Simulation summary

| Formula | Space group | Case | Method | Remark | Result |
|---|---|---|---|---|---|
| H_i in a-In-Ga-Mg-O (In:Ga:Mg = 1:1:1) | - | model 5 (154 atoms/cell) | HSE06 (relaxed in HSE06) + transition-state theory with r2SCAN prefactors | a learned potential made the glass; the activation energy is too high, to judge by measurements on In-Ga-Zn oxides | log10 of the defect's diffusivity in cm²/s (at 100 °C, Fermi level at the conduction band minimum, with trapping at charge -1) -26.2; log10 of the defect's diffusivity in cm²/s (at 200 °C, Fermi level at the conduction band minimum, with trapping at charge -1) -20.6; log10 of the defect's diffusivity in cm²/s (at 300 °C, Fermi level at the conduction band minimum, with trapping at charge -1) -16.9; log10 of the defect's diffusivity in cm²/s (at 400 °C, Fermi level at the conduction band minimum, with trapping at charge -1) -14.4 |
| wurtzite AlN | P63mc | Hf on Al's site next to Y on Al's site, charge +1 | DFT (r2SCAN) | such values missed their lab check | initial-state N 1s binding-energy shift from the perfect crystal (one atom 1.3 Å from the defect's centre) 0.60 eV; initial-state N 1s binding-energy shift from the perfect crystal (one atom 2.0 Å from the defect's centre) 1.04 eV; initial-state N 1s binding-energy shift from the perfect crystal (mean over 2 atoms 2.7 Å from the defect's centre) -0.03 eV; initial-state N 1s binding-energy shift from the perfect crystal (mean over 2 atoms 3.1 Å from the defect's centre) 0.67 eV; initial-state N 1s binding-energy shift from the perfect crystal (one atom 3.3 Å from the defect's centre) 0.62 eV; initial-state N 1s binding-energy shift from the perfect crystal (one atom 3.6 Å from the defect's centre) 0.09 eV |
| orthorhombic molybdenum mononitride (MoN) | Pnma, no. 62 | interstitial Re | RPBE on r2SCAN geometries | not checked against measurements; the perfect host can distort, which makes this less sure | solution energy (against bulk Re) 7.61 eV |
| interstitial H near the interface of Si3N4 on the polar faces of Al0.25Ga0.75N | - | 2.0 Å into the Al0.25Ga0.75N from interface 2, the N face, (000-1), of Al0.25Ga0.75N against Si3N4, bonded to 1 N at charge +1, bonded to 3 Al at charge -1 | HISS | one site in one model; shallow levels aren't counted | stable charge with the Fermi level at the VBM of Al0.25Ga0.75N 1 e; stable charge with the Fermi level at the CBM of Al0.25Ga0.75N -1 e |
| vitreous Ta2O5 | - | one Kr atom, at one cell's bottleneck, in a ring of 6 Ta and 6 O atoms, centred 1.97 Å from the nearest atom of the undisturbed glass, closest contact Kr to O 2.75 Å, at the transition state | r2SCAN+rVV10 | a learned potential made the glass; bonds of the glass change | Bader charge of Kr 0.01 e; largest displacement of an atom of the glass 0.82 Å; strain energy of the glass 1.04 eV |
| cubic gallium(III) phosphide | - | interstitial P, spin magnetic moments of 0 and 1 μB in charge states +1 and 0, respectively, metastable in charge state 0 | DD-r2SCAN | such values missed their lab check | emission width at 0 K (hole capture at charge 0) 0.22 eV |
| amorphous-phase Ga2O3 | - | Ga atom (bonded to 6 O at 1.91 to 2.30 Å), sample 7, generated by quenching, no defect introduced | HSE06 on r2SCAN geometries | such values missed their lab check; a learned potential made the glass; the sign means little, as η is near 1 | quadrupole coupling C_Q of ⁷¹Ga 11.9 MHz |
| amorphous In-Zn mixed oxide with a molar In-to-Zn ratio of 1:2 | - | O atom (bonded to 4 In; 3.06 Å from the defect) at interstitial H (charge -1; as a hydroxyl; nearest metals In at 2.5 Å, In at 2.6 Å, In at 2.8 Å, In at 2.9 Å and In at 3.3 Å) | DFT (r2SCAN) | such values missed their lab check; a learned potential made the glass; metals trap two of the electrons, and in HSE06 such forms are almost never as stable as charge +1; includes a lasting rearrangement of the glass | quadrupole coupling C_Q of ¹⁷O -2.49 MHz; field-gradient asymmetry η 0.84 |
| diamond-cubic germanium | Fd-3m, no. 227 | substitutional Pd dopant, N↑ − N↓ equivalent to 1 μB at q = +1 and 0 μB at q = 0 | hybrid DFT (HSE06) | the spin is unsure; such values missed their lab check | emission width at 0 K (electron capture at charge +1) 0.09 eV |
| 2H-tungsten(IV) selenide | - | defect pair of P on the Se site and N on the Se site, 2H polytype, at the measured lattice, charge 0, C1 symmetry, local vibrational mode: the highest of 7 | DFT (r2SCAN) | - | harmonic wavenumber 609 cm-1; harmonic wavenumber (¹⁵N in place of ¹⁴N at the defect's N) 589 cm-1 |
| dissociation of adsorbed N2H4 into adsorbed NH2NH and H on C2H5-precovered Ru(10-15) (5.9 C2H5 per nm²) | - | supercell area of 1.35 nm² | rev-vdW-DF2 | this method missed its lab check on clean surfaces' barriers; the layer rearranges into a lower form than its reference; the layer rearranges into a higher form than its reference, and a lower one may exist; the layer has a lower arrangement that the search missed; the barrier may be too high, as the path starts above the reactants' lowest state; the search may have missed a lower arrangement of the layer | reverse activation barrier from the separately adsorbed products 1.42 eV |
| alpha-aluminium oxide | R-3c, no. 167 | defect pair of Zn on the Al site and Hf on the Al site, -1 charge state, S = 1/2, symmetry close to C1 | PBEsol on HSE06 geometries | - | net spin on all the Al atoms 0.09 electrons; net spin on all the Hf atoms 0.55 electrons; net spin on all the O atoms 0.35 electrons; net spin on all the Zn atoms 0.01 electrons |